Compound  System  Theory  Remark  Result
GaSb (F-43m) with Si on 3.12% of the Ga sites (5.5×10²⁰ cm⁻³)  periodic array of neutral dopants, at the undoped r2SCAN+rVV10 lattice, no spin-orbit coupling  LAK on r2SCAN geometries  not checked against measurements  L-valley offset from the conduction band edge in the undoped material 0.126 eV; change from undoped to doped in the band-edge-referenced energy of the L conduction valley 0.002 eV; conduction valley offset ΔE$_Δ$ from the band edge at k/k$_X$ = 0.81 in the undoped crystal 0.455 eV; doping-induced shift of the conduction band valley at 0.81 of the way from Γ to X relative to the band edge 0.025 eV
SiGe (F-43m) with Be on 6.25% of the Ge sites (1.5×10²¹ cm⁻³)  ordered alloy, periodic array of neutral dopants, at the undoped r2SCAN lattice, no spin-orbit coupling  LAK on r2SCAN geometries  not checked against measurements  L-valley offset from the conduction band edge in the undoped material 0.450 eV; change from undoped to doped in the band-edge-referenced energy of the L conduction valley 0.035 eV